ωB97M-V//ωB97X-D3(BJ) run on gaseous Mo(OMe)4, name: tetramethoxomolybdenum (remark: not checked against measurements; a ground state's spin is unsure) finished: adiabatic ionization energy = 6.22 eV, adiabatic electron affinity = 0.88 eV, anion vertical detachment energy = 2.34 eV
r2SCAN-D4//ωB97X-D3(BJ) run on gaseous TaF5(PMe3), name: pentafluoro(trimethylphosphine)tantalum (remark: not checked against measurements) finished: vertical ionization energy = 9.85 eV, adiabatic ionization energy (the cation is in loosely held pieces) = 8.48 eV, adiabatic electron affinity = 0.46 eV, anion vertical detachment energy = 1.18 eV
optB88-vdW//rev-vdW-DF2 run on TiHF* dissociation to TiF* + H* on the TiN(100) surface exposing both N and Ti (remark: this method puts whole depositions too far uphill) finished: reaction energy (each species adsorbed separately) = 1.28 eV
r2SCAN on r2SCAN+rVV10 geometries run on amorphous HfO2, one Ne atom, at one cell's bottleneck, centred 1.56 Å from the nearest atom of the undisturbed glass, closest contact Ne to O 2.21 Å (remark: not checked against measurements; a learned potential made the glass; bonds of the glass change; the gas only turns or shifts at the saddle; a structure isn't fully relaxed) finished: barrier to diffusion (highest point of the easiest path through the glass, relative to the lowest site) = 2.14 eV
scalar-relativistic r2SCAN run on neutral In atom interacting with a neutral Au atom in vacuum, lowest electronic state found, spin-unrestricted finished: net number of unpaired spins (0.4 Å apart) = 0.00, net number of unpaired spins (0.45 Å apart) = 0.00, net number of unpaired spins (0.5 Å apart) = 2, net number of unpaired spins (0.7 Å apart) = 2, net number of unpaired spins (0.8 Å apart) = 2, net number of unpaired spins (0.9 Å apart) = 2
detailed balance with unit sticking on r2SCAN+rVV10//rev-vdW-DF2 run on Al-terminated Al3Ti(110) slab carrying adsorbed Al(N(CH3)2)Cl2 (remark: the same calculation in rev-vdW-DF2 missed its lab check on binding energies) finished: log10 of the desorption rate constant in s⁻¹ (200 °C) = -8.8, log10 of the desorption rate constant in s⁻¹ (300 °C) = -4.1, log10 of the desorption rate constant in s⁻¹ (400 °C) = -0.9
harmonic transition-state theory on optB88-vdW//rev-vdW-DF2 run on Al(CH3)F* fragmentation step giving AlF* + CH3* on an Rh(111) slab (remark: the same calculation in rev-vdW-DF2 missed its lab check on barriers) finished: log10 of the forward rate constant in s⁻¹ (200 °C) = 12.1, log10 of the forward rate constant in s⁻¹ (300 °C) = 12.1, log10 of the forward rate constant in s⁻¹ (400 °C) = 12.2, log10 of the backward rate constant in s⁻¹ (300 °C, per site at unit coverages) = 11.2
r²SCAN run on monoclinic (P21/c) HfO2 with Y on 9.38% of the cation sites and P on 9.38% of the cation sites, stress-free, one quasi-random Hf26Y3P3O64 cell (remark: not checked against measurements) finished: mean optical permittivity = 4.26
r²SCAN run on a-In–Ga–Zn–O with cation ratio In:Ga:Zn = 3:1:1, In atom (bonded to 5 O; 2.64 Å from the defect) at interstitial H (charge +1; as a hydroxyl; nearest metals Zn at 2.4 Å, Zn at 2.4 Å, In at 2.6 Å, Zn at 2.8 Å and Zn at 2.9 Å) (remark: not checked against measurements; a learned potential made the glass; without the cell's charged background, about 0.2 eV higher per unit of positive charge; with the core hole its sign may differ) finished: initial-state In 1s binding-energy shift (relative to its element's mean in the defect-free film) = 0.61 eV, initial-state In 1s binding-energy shift (relative to the same atom without the defect) = 0.17 eV
transition-state theory on r2SCAN+rVV10 run on amorphous SiO2 with a surface OH concentration of 4.1 × 10¹⁴ cm⁻², etch step (*O)3Si(OH) + HI(g) → (*O)3SiI + H2O(g) (HI replacing OH), at a site where one Si atom starts bonded to O at 1.59, O at 1.61, O at 1.64, O at 1.65 Å, 1.45 nm² cell (remark: this method missed its lab check on barriers; a lower path may exist; one patch of a glass that a learned potential made; one site of one small amorphous model; the surface is metastable, as it has a lower form) finished: log10 of the rate of crossing the barrier in s⁻¹ (from the gas at 1 Torr, per free site, 25 °C) = -20.7, log10 of the rate of crossing the barrier in s⁻¹ (from the gas at 1 Torr, per free site, 250 °C) = -10.7, log10 of the rate of crossing the barrier in s⁻¹ (from the gas at 1 Torr, per free site, 600 °C) = -5.3, log10 of the rate constant of crossing the barrier in s⁻¹ (from the adsorbed state, 25 °C) = -16.7, log10 of the rate constant of crossing the barrier in s⁻¹ (from the adsorbed state, 250 °C) = -4.0, log10 of the rate constant of crossing the barrier in s⁻¹ (from the adsorbed state, 600 °C) = 2.8
rev-vdW-DF2 on r2SCAN+rVV10 geometries run on amorphous SiN:H network in which H makes up 20% of the atoms (Si44N62H26 cell), reaction Si-H + H2 → Si-H + H2 of one molecule with one Si-H bond, at one 1.48 Å bond picked for a low transition state, with the attacked Si bonded to 1 H and 3 N, and the leaving H to 1 Si (remark: not checked against measurements; the glass is a bond-switching model) finished: energy of the molecule beside the bond before it reacts (relative to the free gas and the empty glass) = -0.19 eV
HSE06 on r2SCAN geometries run on amorphous indium-gallium oxide (1:5 In:Ga), O atom (bonded to 1 In and 2 Ga at 1.79 to 2.15 Å), defect-free, quenched sample 1 (remark: such values missed their lab check; a learned potential made the glass) finished: quadrupole coupling C_Q of ¹⁷O = 5.72 MHz